SrMgAu₂Ge₂ (No. 164) was studied in DFT (r2SCAN), where its shear elastic modulus equals 33.9 GPa, its Young modulus equals 87.9 GPa, its Poisson ratio equals 0.30, its crystallographic density Dx equals 8.51 g/cm^3, its bulk modulus (K) equals 67.8 GPa and its universal anisotropic index equals 0.86.
Within DFT (r2SCAN), Sm2InGe2 (P4/mbm) is found to have a shear elastic modulus of 38.6 GPa, a Young modulus of 97.9 GPa, a Poisson ratio of 0.27, a crystallographic density Dx of 7.81 g/cm^3, a bulk modulus (K) of 70.0 GPa and a universal anisotropic index of 0.61.
Within DFT (r2SCAN), Pd₆InSb₂ (No. 189) is found to have a shear elastic modulus of 39.8 GPa, a Young modulus of 109 GPa, a Poisson ratio of 0.37, a crystallographic density Dx of 10.7 g/cm^3, a bulk modulus (K) of 133 GPa and a universal anisotropic index of 0.61.
Cu₃In₂(PO₄)₄ (No. 14) was studied in DFT (r2SCAN), where its shear elastic modulus equals 49.3 GPa, its Young modulus equals 126 GPa, its Poisson ratio equals 0.28, its crystallographic density Dx equals 4.49 g/cm^3, its bulk modulus (K) equals 92.0 GPa and its universal anisotropic index equals 0.36. Experimentally, it has a density of 4.519 g/cm³ (monoclinic, calculated from X-ray cell).
Within r²SCAN+rVV10, BaBiAuTe₃ (No. 11) is found to have a shear elastic modulus of 18.3 GPa, a Young modulus of 46.8 GPa, a Poisson ratio of 0.28, a crystallographic density Dx of 7.57 g/cm^3, a bulk modulus (K) of 34.0 GPa and a universal anisotropic index of 1.1.
AuGa (No. 62) was studied in DFT (r2SCAN), where its shear elastic modulus equals 27.6 GPa, its Young modulus equals 75.8 GPa, its Poisson ratio equals 0.37, its crystallographic density Dx equals 12.5 g/cm^3, its bulk modulus (K) equals 98.3 GPa and its universal anisotropic index equals 3.0.
Within DFT (r2SCAN), Rb₃NpO₄(OH)₂·3H₂O (No. 15) is found to have a shear elastic modulus of 11.3 GPa, a Young modulus of 29.9 GPa, a Poisson ratio of 0.32, a crystallographic density Dx of 4.08 g/cm^3, a bulk modulus (K) of 26.8 GPa and a universal anisotropic index of 0.74.
HoAl₃ (No. 221) was studied in DFT (r2SCAN), where its shear elastic modulus equals 72.6 GPa, its Young modulus equals 170 GPa, its Poisson ratio equals 0.17, its crystallographic density Dx equals 5.44 g/cm^3, its bulk modulus (K) equals 85.4 GPa and its universal anisotropic index equals 0.00. Measurements on it find a density of 5.324 g/cm³ (cubic, X-ray density).